Formula  Space group  Case  Method  Remark  Result
BaMg2AgIn  I4mm  -  sX-LDA  -  near-Fermi-level density of states (DOS, window half-width ≈ 0.4 eV) 0.643 states/eV per atom
rhombohedral MgCoO₃ (magnesium cobalt oxide)  R-3  (0001) surface, 9.0 Å thin film  HSE06  -  net magnetization 0.20 Bohr magnetons per atom
orthorhombic YSc₂InN₄ (yttrium scandium indium nitride)  Cmmm  neutral In-on-Sc antisite (In(Sc)), calculated in a cell of 32 atoms  HSE06  -  calculated largest E_g near the Fermi energy 1.995 eV; calculated highest occupied to lowest unoccupied eigenvalue gap 1.995 eV
InAl5  P4/mmm  -  r2SCAN  -  calculated energy band gap 0.00 eV
rhombohedral Hf₃NbN₄ (hafnium niobium nitride)  R-3m  (11-20) surface, 4.7 Å thin film  HISS  -  calculated energy band gap 0.00 eV
monoclinic Sr₂P₂O₇  C2/m  -  PBEsol  without LO-TO splitting  maximum zone-center phonon frequency (no LO-TO splitting) 1074 cm-1
monoclinic BaAuBiSe₃ (barium gold bismuth selenide)  P2₁/m  (010) surface, 4.2 Å thin film  PET-OMAD-S (machine-learned potential)  doubtful: the cells may differ in a second way, such as a distortion that only some of them made, so their differences needn't come from the stated change  E_surf 0.37 J m-2
monoclinic Hf₂Ta₃Si₄ (hafnium tantalum silicide)  P2₁/c  (010) surface, 10.2 Å thin film  r2SCAN  -  nearest-neighbor distance averaged over all atoms 2.560 Å; distance between the top and bottom atomic planes of the slab 9.038 Å; shortest interatomic distance 2.405 Å
rhombohedral Fe-Co compound Fe₂Co₃  R-3m  (10-11) surface, 6.4 Å thin film  PBEsol  not the ground state  net magnetization 2.07 Bohr magnetons per atom
orthorhombic NiCs₂Po₂  Immm  (010) surface, 12.6 Å thin film  r2SCAN  -  E_surf 0.34 J m-2
Cs2PbF2Cl2  I4/mmm  (100) surface, 12.2 Å film  N12-SX  -  calculated direct band gap 4.759 eV
rutile VO₂  P4₂/mnm  Fe incorporated on the vanadium sublattice (Fe(V)), 1 in every 8 substituted  r2SCAN  doubtful  spin polarization around the Fermi energy 76.85 %